| Formula | System | Theory | Remark | ¹⁷O quadrupolar coupling constant C_Q [MHz] | EFG asymmetry parameter η |
|---|---|---|---|---|---|
| amorphous InGaZnO4 | O atom (bonded to 1 In, 1 Ga and 1 Zn; 3.08 Å from the defect) at an O vacancy holding two H (charge 0; as two H on metals; the missing O was bonded to 2 In, 1 Ga and 1 Zn; nearest metals Ga at 2.1 Å, In at 2.2 Å, Zn at 2.3 Å, In at 2.5 Å and Zn at 3.2 Å) | r²SCAN | such values missed their lab check; a learned potential made the glass | 5.96 | 0.66 |